Calculated properties

Within DFT (r2SCAN), S in the symmetric tilt Σ3(112)/[1-10] GB of fcc Cu (1 solute atom per 0.63 nm²) (remark: not checked against measurements) is found to have a surface binding energy of the solute relative to a substitutional site in bulk Cu, negative for binding, at the most stable site on either fracture surface of -2.60 eV.